{"compound": "In3AlP4", "space_group": "P-43m", "system": "bands: hse06, direction: fastest, kelvin: 600, field: 100, length: 50, alpha: 0.38", "method": "ensemble Monte Carlo (on r²SCAN's valleys corrected by HSE06, with an input set by hand)", "remark": "with an input chosen by hand", "peak electron drift velocity at 600 K [10⁷ cm/s]": 1.05, "field strength at which the electron drift velocity rises to 90% of its maximum (T = 600 K) [kV/cm]": 12, "electron peak-velocity field at 600 K [kV/cm]": 17, "electron drift velocity reduction from E_peak to 2E_peak (T = 600 K) [%]": 30, "v_drift (electrons, F = 100 kV/cm, T = 600 K) [10⁷ cm/s]": 0.60, "ensemble-averaged electron energy at a field of 100 kV/cm and a lattice temperature of 600 K [eV]": 0.563}